Sr2ZrTaO6 (Fm-3m, no. 225)
functional: MACE-MPA-0 (machine-learned potential)
remark: without LO-TO splitting
highest Γ-point phonon frequency: 727 1/cm

U4ReOsAl6 (P-3m1, no. 164), +3% axial strain in the [0001] direction
functional: PBEsol
N(E) within ~0.4 eV of E_F: 1.601 states/eV per atom
spin polarization around the Fermi energy: 39.66 %
largest atomic spin magnetic moment: 1.794 μB
energy relative to the unstrained structure: 8.658 meV atom⁻¹
uniaxial stress (tension positive): 5.360 GPa

C8H9BrN2O3 (P-1)
functional: LDA
conduction-band effective mass: 4.08 m0

Cd3Hg5O8 (P1), at 4 GPa
functional: r²SCAN+D3(BJ)
computed band-gap energy: 0.87 eV

LaCe2SnO (P4/mmm, no. 123)
functional: r2SCAN
remark: doubtful; without LO-TO splitting
highest Γ-point phonon frequency: 355 1/cm

Au2AgCu2In (P-6m2)
functional: LDA
N(E) within ~0.2 eV of E_F: 0.301 states/eV per atom

CaCdPH (P63mc, no. 186), +2% (0001) biaxial strain, out-of-plane dimension fixed
functional: TASK
directional harmonic mean hole mass ⟨1/m_h*⟩⁻¹: 0.858 m0

tritin octafluoride (Sn3F8) (P21/c, no. 14)
functional: LDA
computed min. direct gap: 3.270 eV